compound & space group & system & theory & remark & result \\
\hline
Co2Ni2SiGe3 & Pm & +1.6% biaxial strain in the (001) plane & GGA-PBEsol & - & maximum first-shell Co–neighbour separation r_max 2.811 angstrom; strain perpendicular to the (001) plane -1.632 % \\
Co3NiSi8 & Cmmm & - & DFT-LDA & - & maximum first-shell Co–neighbour separation r_max 2.297 angstrom \\
PtCo3Ge2Si2 & Pm & +2% uniaxial strain along [001] & r²SCAN & - & maximum first-shell Co–neighbour separation r_max 2.975 angstrom; average Poisson strain -0.620 % \\
RuCo5 & C2/m & -2% biaxial strain in the (100) plane & GGA-PBEsol & - & maximum first-shell Co–neighbour separation r_max 2.525 angstrom; strain perpendicular to the (100) plane 0.811 % \\
Ag3CuCo2Sn2 & Amm2 & +3% uniaxial strain along [100] & GGA-PBEsol & - & maximum first-shell Co–neighbour separation r_max 2.910 angstrom; average Poisson strain -0.890 % \\
Fe6Co & C2/m & -1% uniaxial strain along [001] & GGA-PBE & - & maximum first-shell Co–neighbour separation r_max 2.459 angstrom; average Poisson strain 0.242 % \\
IrCoSi2 & P21 & +1.2% biaxial strain in the (001) plane & GGA-PBEsol & - & maximum first-shell Co–neighbour separation r_max 2.905 angstrom; strain perpendicular to the (001) plane -1.378 % \\
CoNbO4 & Cmmm & - & GGA-PBEsol & - & maximum first-shell Co–neighbour separation r_max 1.900 angstrom \\
RuCo11 & Pmm2 & -1% biaxial strain in the (001) plane & GGA-PBE & - & maximum first-shell Co–neighbour separation r_max 2.560 angstrom; strain perpendicular to the (001) plane 0.791 % \\
safflorite (CoAs2) & Pnnm & -1% uniaxial strain along [100] & GGA-PBE & - & maximum first-shell Co–neighbour separation r_max 2.369 angstrom; average Poisson strain 0.392 % \\
Co2PdNiGe4 & Pm & +1.5% biaxial strain in the (001) plane & GGA-PBEsol & doubtful & maximum first-shell Co–neighbour separation r_max 2.846 angstrom \\
TiPt2CoSi4 & Pm & +1.5% uniaxial strain along [010] & GGA-PBE & - & maximum first-shell Co–neighbour separation r_max 2.438 angstrom; average Poisson strain -0.507 % \\
FeCo2Ni3 & P2/m & +0.5% biaxial strain in the (001) plane & DFT-LDA & - & maximum first-shell Co–neighbour separation r_max 2.462 angstrom; strain perpendicular to the (001) plane -0.281 % \\
CoAg2Cu & Pmm2 & -1.5% biaxial strain in the (001) plane & GGA-PBEsol & - & maximum first-shell Co–neighbour separation r_max 2.839 angstrom; strain perpendicular to the (001) plane 1.914 % \\
Co3Ni2Si10 & C2/m & -4.5% biaxial strain in the (001) plane & GGA-PBEsol & - & maximum first-shell Co–neighbour separation r_max 2.300 angstrom; strain perpendicular to the (001) plane 4.577 % \\
CoNi2Si6 & Immm & -0.5% biaxial strain in the (001) plane & DFT-LDA & - & maximum first-shell Co–neighbour separation r_max 2.285 angstrom; strain perpendicular to the (001) plane 0.374 % \\
CoZrN2Cl & F222 & - & GGA-PBEsol & - & maximum first-shell Co–neighbour separation r_max 1.779 angstrom \\
Ru3RhCo2Al6 & Cmmm & -0.8% biaxial strain in the (001) plane & r²SCAN & - & maximum first-shell Co–neighbour separation r_max 2.522 angstrom; strain perpendicular to the (001) plane 0.548 % \\
CoAl2 & Cmmm & - & DFT-LDA & - & maximum first-shell Co–neighbour separation r_max 3.025 angstrom \\
SrCo2O3 & Cmmm & +0.8% biaxial strain in the (010) plane & GGA-PBE & - & maximum first-shell Co–neighbour separation r_max 1.935 angstrom; strain perpendicular to the (010) plane -0.507 % \\
CoNiGeSi & Pmm2 & -2% biaxial strain in the (100) plane & r²SCAN & - & maximum first-shell Co–neighbour separation r_max 3.074 angstrom; strain perpendicular to the (100) plane 3.728 % \\
WMoRu2Co4 & Amm2 & - & GGA-PBEsol & - & maximum first-shell Co–neighbour separation r_max 2.675 angstrom \\
CoSnH3 & Cmcm & +3% uniaxial strain along [001] & PBE+D3(BJ) & - & maximum first-shell Co–neighbour separation r_max 1.614 angstrom; average Poisson strain -0.508 % \\
Co2Al13Cd & Amm2 & -0.5% biaxial strain in the (001) plane & GGA-PBE & - & maximum first-shell Co–neighbour separation r_max 2.773 angstrom; strain perpendicular to the (001) plane 0.693 % \\
CoNiGe2 & Pmc21 & - & GGA-PBE & - & maximum first-shell Co–neighbour separation r_max 2.890 angstrom \\
RuCo3Si8 & Cmmm & at 10 GPa & GGA-PBE & - & maximum first-shell Co–neighbour separation r_max 2.321 angstrom; volume change -4.915 % \\
Fe2CoPd & Pmmm & - & GGA-PBEsol & - & maximum first-shell Co–neighbour separation r_max 2.946 angstrom \\
MnCoPdNi & Pmmm & +0.5% biaxial strain in the (001) plane & GGA-PBEsol & - & maximum first-shell Co–neighbour separation r_max 2.578 angstrom; strain perpendicular to the (001) plane -0.481 % \\
Co2Ni3Si10 & Immm & -1.5% uniaxial strain along [100] & r²SCAN & - & maximum first-shell Co–neighbour separation r_max 2.307 angstrom; average Poisson strain 0.453 % \\
CdCoCl4 & C2/m & +1.2% biaxial strain in the (100) plane & rev-vdW-DF2 & - & maximum first-shell Co–neighbour separation r_max 2.467 angstrom; strain perpendicular to the (100) plane -1.019 % \\
Co4Ni3Cu & Pmmm & -1.5% uniaxial strain along [010] & DFT-LDA & - & maximum first-shell Co–neighbour separation r_max 2.454 angstrom; average Poisson strain 0.541 % \\
Y3Hf3CoHg2 & Amm2 & -1.6% uniaxial strain along [010] & GGA-PBEsol & - & maximum first-shell Co–neighbour separation r_max 2.956 angstrom; average Poisson strain 0.578 % \\